First-principles data

DFT (r2SCAN) gives Li₄BaSb₂ (R3̄m) (shear strain of +4.5% between the [0001] and [112̄0] directions) a strong optical absorption onset E_onset at 10 μm⁻¹ of 1.886 eV, a R(589 nm) of 36.62 %, an index of refraction at 589 nm of 3.754, an imaginary refractive index (589 nm) of 1.045, an index of refraction at 193 nm of 0.953 and an imaginary refractive index (193 nm) of 1.893.

DFT (r2SCAN) predicts that PdCo₂La₆ (P3̄1m) (P3̄1m ordered phase, 67% dissimilar pairs) has a cell volume per atom of 33 Å^3/atom.

MACE-MPA-0 (machine-learned potential) predicts that K2NbCl2Br4 (C2/m) (at 0.5 GPa) has a cell volume per atom of 31 Å^3/atom.

hybrid DFT (HSE06) gives vanadium(II) selenide (P6₃/mmc) ([11̄00] axis strained uniaxially by +1.6%) (remark: not the ground state; doubtful) a calculated band gap of 1.1 eV.